Simulation summary

At the HSE06 on r2SCAN geometries level, diamond-cubic Si (Fd-3m) with 3.12% of its atoms replaced by In (1.5×10²¹ cm⁻³) (neutral dopants in a periodic supercell, undoped r2SCAN lattice parameters, without SOC) (remark: this method missed its lab check) shows an optical effective mass (undoped host with as many holes in rigid bands) of 0.394 m_e and a unscreened plasma energy (undoped host with as many holes in rigid bands) of 2.33 eV.

According to r2SCAN ΔSCF on r2SCAN+rVV10 geometries, an N atom (in a molecule with no bond to the surface; bonded to 2 H and C; accepting an H bond from O, donating an H bond to O) of intact adsorbed aniline on α-cristobalite SiO2(101) with 4.9 single silanols per nm² (coverage 0.61 per nm²) (remark: not checked against measurements) has a core-level N 1s binding-energy shift (relative to N bonded to 2 H and C in gaseous aniline) of 0.01 eV, an initial-state part of the N 1s shift (relative to N bonded to 2 H and C in gaseous aniline) of 0.77 eV and a final-state (screening) part of the N 1s shift (relative to N bonded to 2 H and C in gaseous aniline) of -0.76 eV.

At the r2SCAN+rVV10 level, the band of the bend of CH bonded to three Si (mixed with the antisymmetric Si-C stretch of CH bonded to three Si; 11 modes per cell) on 4H-SiC(000-1) slab with one H adsorbed on every first-layer C atom (slab model with a cell area of 1.0 nm²) (remark: not checked against measurements) shows an infrared intensity (per cell, field normal to the surface) of 0.0 km/mol.

At the r²SCAN level, an O atom (bonded to 1 In, 1 Ga and 1 Zn; 3.63 Å from the defect) at an O vacancy (charge 0; the missing O was bonded to 2 In and 2 Zn; nearest metals Zn at 1.6 Å, Zn at 1.9 Å, In at 2.1 Å, In at 2.5 Å and Ga at 3.4 Å) in amorphous InGaZnO_x (In/Ga/Zn molar ratio 2/1/1) (remark: not checked against measurements; a learned potential made the glass; with the core hole its sign may differ) shows an initial-state O 1s binding-energy shift (relative to its element's mean in the defect-free film) of -0.12 eV and an initial-state O 1s binding-energy shift (relative to the same atom without the defect) of -0.05 eV.

At the r2SCAN-D4//ωB97X-D3(BJ) level, gaseous Ta(vinyl)Cl4 (name: tetrachloro(vinyl)tantalum) (remark: not checked against measurements) shows a vertical ionization energy of 10.01 eV, an adiabatic ionization energy (the cation is rearranged) of 8.75 eV, a vertical electron affinity of 1.86 eV, an adiabatic electron affinity of 2.14 eV and an anion vertical detachment energy of 2.36 eV.

According to scalar-relativistic Hartree-Fock, the P + Rh system (two neutral atoms in free space) (pair energy minus the sum of the isolated-atom energies, lowest state found) (remark: not checked against measurements) has an interaction energy (0.2 Å apart) of 12005.5 eV, an interaction energy (0.25 Å apart) of 7362.0 eV, an interaction energy (0.3 Å apart) of 4858.1 eV, an interaction energy (0.35 Å apart) of 3388.7 eV, an interaction energy (0.4 Å apart) of 2391.9 eV and an interaction energy (0.45 Å apart) of 1707.5 eV.

At the rev-vdW-DF2//r2SCAN+rVV10 level, the reaction [C6H6N]* + MoOF4 → F* + [C6H6N]MoOF3 at a full inhibitor layer of aniline (bound by aniline + OH* → C6H6N* + H2O; 4.5 per nm²), less one molecule per cell, on amorphous Al2O3 with 7.2 OH per nm² (1.11 nm² cell) (remark: not checked against measurements; from a constrained structure, not a true saddle; one patch of a glass that a learned potential made; the slab has a lower form) shows a transition-state energy (relative to the separated reactants) of 0.03 eV and an activation barrier (from the adsorbed state) of 0.91 eV.

At the r2SCAN ΔSCF on r2SCAN+rVV10 geometries level, an O atom (bonded to 2 Si of the surface) of reacted RuO4 (split into O3Ru (on Ge and Si) and O (on Si)) on (100)-oriented Si0.5Ge0.5 in the 2×1 dimer reconstruction with one chemisorbed H at every dimer atom (adsorbate coverage of 0.82 per nm²) (remark: not checked against measurements; one random arrangement of the alloy; other products may be lower) shows a core-level O 1s binding-energy shift (relative to O bonded to Ru in gaseous RuO4) of -3.51 eV, an initial-state part of the O 1s shift (relative to O bonded to Ru in gaseous RuO4) of -2.33 eV and a final-state (screening) part of the O 1s shift (relative to O bonded to Ru in gaseous RuO4) of -1.18 eV.